Calculated properties

Calculations on the hafnium vanadium nitride HfVN2 in Pmmn, #59 (lattice fixed to that of HfTiN2) with OFR2 yield a calculated band gap of 0.00 eV.
Calculations on the rubidium palladium selenide Rb2PdSe2 in Immm, #71 (lattice fixed to that of Cs2PdSe2) with DFT-r2SCAN (remark: without LO-TO splitting) yield a highest optical phonon frequency at Γ of 218 cm-1.